r²SCAN+rVV10 run on W (110), bare, full inhibitor layer of butanethiol (bound by BuSH → C4H9* + S* + ½ H2), lateral cell area 1.48 nm², 2.7 molecules per square nanometre (remark: the first product reacted further; this form may be reached only by further steps) finished: diameter of the widest opening once the most weakly held molecule is removed = 4.2 Å, fraction of the surface covered by the molecules' van der Waals spheres = 0.89, diameter of the widest opening = 1.8 Å, mean height of the molecules' top atoms above the surface = 5.2 Å
PBE0-D3(BJ)//ωB97X-D3(BJ) run on reactant-side complex (gas-phase ligand exchange, PtF6 + Si2H6 → PtHF5 + SiH3SiH2F), S = 1 (remark: not checked against measurements; strong spin-orbit coupling is left out) finished: enthalpy at 298 K relative to the separated reactants = -220.1 kJ/mol
LAK + Boltzmann transport run on D022 Al3Hf(112) roughened by a half-monolayer strip of its own atoms between two straight steps, step-step distance approx. 11.1 Å, in-plane cell area 116 Å² (remark: the same calculation in r2SCAN missed its lab check on pure metals) finished: diffuseness 1 - p of electron scattering (share of drift momentum lost, 0 if specular) = 0.669, added resistivity times thickness per surface of a thick film (averaged over current directions) = 17.70 μΩ cm nm, added resistivity times thickness per surface of a thick film (current along [11-1], parallel to the steps) = 17.79 μΩ cm nm, added resistivity times thickness per surface of a thick film (current along [1-10], across the steps) = 17.58 μΩ cm nm
LDA run on perovskite compound BaTiO3, monodomain R3m phase under 0% (001) epitaxial strain, pseudocubic axes chosen so that a ≤ b, 0 K, lattice vectors fixed (remark: the same calculation in r2SCAN+rVV10 missed its lab check; the cell is polar, so this may be a frozen ferroelectric's response) finished: lowest principal static permittivity = 53.9, middle principal static permittivity = 108, highest principal static permittivity = 108
r²SCAN run on HfO2:Al (monoclinic P21/c, 6.25 cat.% Al, compensating V_O at 1.56% of O sites, dopants sequentially filling adjacent cation planes ⊥ polar-phase c axis), fully relaxed Hf30Al2O63 supercell (remark: not checked against measurements) finished: energy relative to the polar Pca21 phase = -52.7 meV per formula unit
HISS run on near-interface B_Si in a-SiO2/a-InGaZnO4 (model 2), 3.0 Å into the a-SiO2 from interface 1 (remark: one site in one model; includes a wider rearrangement of the stack; the same calculation in HSE06 missed its lab check) finished: transition level above valence band of amorphous InGaZnO4 (0/-1) = 1.40 eV
ωB97X-D3(BJ) run on gaseous ZrS2⁺, doublet, cation of: zirconium disulfide finished: harmonic wavenumber (mode 1 of 3 in ascending order) = 159 cm-1, harmonic wavenumber (mode 2 of 3 in ascending order) = 334 cm-1, harmonic wavenumber (mode 3 of 3 in ascending order) = 571 cm-1
PBEsol run on wurtzite AlN with In on 12.5% of the cation sites and Gd on 12.5% of the cation sites, stress-free, one quasi-random Al36In6Gd6N48 cell finished: longitudinal sound speed along c at open circuit = 7.93 km/s